At the PBEsol level, HfMnCu4Ga2 (P4/mmm) shows a calculated E<sub>gap</sub> of 0.00 eV.

According to vdW-DF2, trigonal CuZnOS(11-20) (P3m1) (d<sub>slab</sub> = 8.3 Å) has a density of electronic states g(E) within roughly 0.2 eV on either side of the Fermi level of 0.546 states/eV per atom.

According to r²SCAN+D3(BJ), orthorhombic Sr<sub>2</sub>Cu<sub>3</sub>O<sub>5</sub>(1 0 0) (Cmmm) (d<sub>slab</sub> = 7.8 Å) has a density of electronic states g(E) within roughly 0.2 eV on either side of the Fermi level of 0.722 states/eV per atom.

At the PET-OMat-S (machine-learned potential) level, a neutral V<sub>Al</sub> center (site 2 of 3) in tetragonal Ba<sub>2</sub>Ag<sub>3</sub>ZnAl<sub>4</sub> (P-4m2) (vs. pure elements, 40 atoms/cell) shows an E<sub>f</sub> of 0.72 eV.

According to r2SCAN, monoclinic HgZn<sub>3</sub>SSe<sub>3</sub>(0 1 0) (Cm) (d<sub>slab</sub> = 6.0 Å) has an IP of 5.90 eV.

According to MACE-MPA-0 (machine-learned potential), orthorhombic ScHfZr<sub>5</sub>Ti (Amm2) has an enthalpy of formation of 0.02 eV/atom.

According to r²SCAN+D3(BJ), trigonal Ga<sub>4</sub>Al<sub>4</sub>Te<sub>3</sub>Se<sub>5</sub> (P3m1) has a lattice constant a of 3.874 Å and a c of 33.17 Å.

At the optB88-vdW level, tetragonal Al<sub>2</sub>SiTe(1 1 0) (I-42d) (d<sub>slab</sub> = 10.5 Å) shows an EA of 4.40 eV.

At the HISS+SOC level, trigonal K<sub>6</sub>O<sub>2</sub>Se (P-31m) shows an electron band mass of 0.44 m₀.

According to r2SCAN, a neutral B<sub>i</sub> center in cubic Ni<sub>7</sub>Al (Fm-3m) (32 atoms per supercell) has a maximum host-atom displacement Δr<sub>max</sub> of 0.334 Å.

According to r²SCAN+SOC, orthorhombic TaNb<sub>2</sub>W<sub>2</sub>Mo(0 1 0) (Amm2) (d<sub>slab</sub> = 6.8 Å) has a γ<sub>surf</sub> of 2.98 J/m2.

At the PBEsol level, tetragonal TaNb<sub>3</sub>Sn<sub>8</sub> (P422) shows a V/N of 21.9 Å³ per atom.

According to r2SCAN, a neutral Ge vacancy in La2AuGe (P21/m) (32-atom cell) has a mean outward relaxation of the nearest neighbours around the defect of 0.029 Å and a maximum host-atom displacement Δr<sub>max</sub> of 0.133 Å.

According to MS-B86bl, hexagonal MgAl<sub>2</sub>B<sub>6</sub>(10-10) (P6/mmm) (d<sub>slab</sub> = 4.5 Å) has a work function φ of 4.85 eV.

At the LDA level, Mg substituting for Hf in cubic Hf3N4 (I-43d) (1 in 24) (remark: doubtful: it includes the strain energy of another functional's geometry) shows a substitutional energy of 4.51 eV.

In experiments on CuAlS2 (I-42d), the band gap is 3.5 eV (chalcopyrite). At the LDA level, chalcopyrite CuAlS2 (I-42d) shows a calculated largest spacing between adjacent energy levels near the Fermi level of 2.027 eV and a calculated energy gap between occupied and unoccupied states of 2.027 eV.